{"formula": "C₃Ge₄Si₅", "sg": "P3m1, no. 156", "xc": "r²SCAN", "mean density of states in a window of roughly ±0.4 eV centred on EF [states/eV per atom]": 0.148}
{"formula": "Au₆Ge₅In₂Sn₃Sr₄", "sg": "Fmm2, no. 42", "xc": "GGA-PBEsol", "mean atomic volume [Å^3/atom]": 23.0}
{"formula": "Co₅Ti(100) slab", "sg": "Cmmm, no. 65", "case": "slab thickness = 7.0 Å", "xc": "BEEF-vdW", "remark": "doubtful", "mean density of states in a window of roughly ±0.2 eV centred on EF [states/eV per atom]": 1.197, "spin polarization around the Fermi energy [%]": -68.37, "maximum site-projected spin moment [μB]": 1.734}
{"formula": "PdPt₂Sn₆(10-10) slab", "sg": "P-3m1, no. 164", "case": "slab thickness = 11.8 Å", "xc": "r²SCAN", "WF [eV]": 4.48}
{"formula": "Ga₆HfPt", "sg": "R-3m, no. 166", "case": "Hfᵢ⁰, 32-atom supercell", "xc": "HSE06", "mean density of states in a window of roughly ±0.4 eV centred on EF [states/eV per atom]": 0.274}
{"formula": "Au₈In₃La₃", "sg": "C2/m, no. 12", "case": "In_La⁰ (18-fold site), 28-atom supercell, referenced to the pure elements", "xc": "WC", "remark": "doubtful: it includes the strain energy of another functional's geometry", "defect formation energy [eV]": 2.60}
{"formula": "PtNi3GeSi3", "sg": "R3", "case": "neutral Ge vacancy, 32-atom cell, from the pure elements", "xc": "vdW-DF-cx", "remark": "doubtful: it includes the strain energy of another functional's geometry", "defect formation energy [eV]": -0.87}
{"formula": "Pt₂S₂Se₄Zr", "sg": "Cm, no. 8", "case": "2D sheet, 4-layer slab", "xc": "LDA", "remark": "doubtful", "VBM depth below vacuum [eV]": 5.78}
{"formula": "Pd₂V", "case": "thin (100)-oriented layer, approximately 12 Å thick", "xc": "HSE06", "mean density of states in a window of roughly ±0.2 eV centred on EF [states/eV per atom]": 0.573}
{"formula": "Ba₅In₈La₂Sr", "sg": "I4/mmm, no. 139", "xc": "SevenNet-0 (machine-learned potential)", "Hill shear modulus [GPa]": 9.42, "VRH-averaged elastic modulus E [GPa]": 25.42, "highest phonon frequency at q = 0 for the cell used in the calculation [cm^-1]": 87.54, "Hill-averaged Poisson ratio": 0.350, "polycrystalline longitudinal sound velocity [km/s]": 2.677, "polycrystalline transverse sound velocity [km/s]": 1.287}
{"formula": "CuGe₂Mg₂Ni", "case": "thin (010)-oriented layer, thickness ≈ 12 Å, indexed as {001} in the underlying tetragonal cell, In substituted for the outermost Mg", "xc": "HSE06", "WF [eV]": 4.35}
{"formula": "Ir₄ScY₃", "sg": "P4/mmm, no. 123", "xc": "r²SCAN", "formation energy per atom [eV per atom]": -0.92}
{"formula": "NpPd₂Si₂(100) slab", "sg": "I4/mmm, no. 139", "case": "slab thickness = 4.0 Å", "xc": "GGA-PBEsol", "remark": "not the ground state", "calculated electronic band gap [eV]": 0.00}
{"formula": "GeLi₂PbS₃Se(010) slab", "sg": "Cm, no. 8", "case": "slab thickness = 9.2 Å", "xc": "HSE06", "calculated electronic band gap [eV]": 2.87}
{"formula": "Mo₃V₂(10-11) slab", "sg": "R-3m, no. 166", "case": "slab thickness = 7.2 Å", "xc": "r²SCAN", "⟨dNN⟩ [Å]": 2.529, "film thickness (nucleus to nucleus) [Å]": 6.098, "shortest interatomic contact [Å]": 2.492}
{"formula": "Al₂IrLa", "sg": "R3m, no. 160", "xc": "vdW-DF", "mean density of states in a window of roughly ±0.2 eV centred on EF [states/eV per atom]": 0.693, "mean carrier speed at the Fermi energy [10⁵ m/s]": 3.747}
{"formula": "ClIO₄Rb₂", "sg": "C2/m, no. 12", "xc": "HSE06", "E_mix (ref. RbO₂Cl and RbO₂I, both Cmcm) [meV per atom]": 15.69}
{"formula": "Ga₂In₃PSb₄(010) slab", "sg": "Imm2, no. 44", "case": "slab thickness = 8.8 Å", "xc": "GGA-PBEsol", "E_vac − E_CBM [eV]": 4.39}
{"formula": "Hf₃S₇Se₃Sn₂", "sg": "P3m1, no. 156", "case": "P_Se (site 3 of 3), 1 in every 9 substituted", "xc": "rVV10", "substitutional energy [eV]": 1.53}
{"formula": "PtV₄", "sg": "R-3m, no. 166", "xc": "r²SCAN", "formation energy per atom [eV per atom]": -0.32}
{"formula": "Cs4Li4SeS3", "sg": "Cm", "xc": "HSE06", "remark": "doubtful: the cell and its end members may not have kept one structure", "E_mix (ref. CsLiSe and CsLiS, both Cmcm) [meV per atom]": 0.961}
{"formula": "AsLaPdRhSb(100) slab", "sg": "P4/nmm, no. 129", "case": "slab thickness = 17.9 Å", "xc": "GGA-PBEsol", "surface energy σ [J m⁻²]": 1.17}
{"formula": "silver orthotellurate(11-20) slab", "sg": "R-3, no. 148", "case": "slab thickness = 5.1 Å", "xc": "r²SCAN", "VBM depth below vacuum [eV]": 5.01}
{"formula": "Ba₃La₃MgSe₈", "sg": "R-3m, no. 166", "case": "La_Ba⁰, 30-atom supercell, referenced to the pure elements", "xc": "r²SCAN", "defect formation energy [eV]": 0.40}
{"formula": "Hf", "sg": "Im-3m", "xc": "PBEsol+SOC", "calculated electronic band gap [eV]": 0.00, "observed": "Hf (hcp, P63/mmc): band gap = 0 eV (a metal, no gap)"}
{"formula": "N₇V₃Zr₄", "sg": "R3m, no. 160", "xc": "HSE06", "mean density of states in a window of roughly ±0.4 eV centred on EF [states/eV per atom]": 0.354}
{"formula": "AgIn₄(110) slab", "sg": "I4/m, no. 87", "case": "slab thickness = 19.5 Å", "xc": "PET-OMAD-S (machine-learned potential)", "remark": "doubtful: the cells may differ in a second way, such as a distortion that only some of them made, so their differences needn't come from the stated change", "surface energy σ [J m⁻²]": 0.48}
{"formula": "BiGeY(001) slab", "sg": "Cmcm, no. 63", "case": "slab thickness = 6.2 Å", "xc": "vdW-DF-cx", "remark": "doubtful", "WF [eV]": 3.92}
{"formula": "AlCuIrNb", "sg": "F-43m, no. 216", "xc": "PET-OMat-S+D3(BJ) (machine-learned potential)", "remark": "without LO-TO splitting", "ω_max(Γ) [cm^-1]": 288}
{"formula": "Cl₆Cs₂PbPd", "sg": "Fm-3m, no. 225", "case": "Pt_Pd, 1 in every 4 substituted", "xc": "r²SCAN", "a [Å]": 10.61, "average distance from the dopant site to its 6 nearest neighbors [Å]": 2.460, "change in cell volume per atom [%]": 0.438}
{"formula": "AsB₄P₃", "sg": "P-43m, no. 215", "xc": "r²SCAN", "K0 [GPa]": 163}
{"formula": "FeCoPt", "sg": "P-6m2", "case": "(11-20) surface, 6.1 Å film", "xc": "GGA-PBEsol", "WF [eV]": 5.04}